Computed values

We ran DD-PBE0 on HSE06 geometries on N on O's site next to Nb on Zr's site in monoclinic ZrO2 (space group P21/c) (charge -1, spin 1/2, on the O site with 4 Zr at a mean 2.21 Å, about C1 symmetry, nucleus: Zr with 7 O at 2.05 to 2.28 Å, 3.43 Å from the atom with the most spin) (remark: not checked against measurements) and found that its quadrupolar coupling constant of ⁹¹Zr is -21.2 MHz.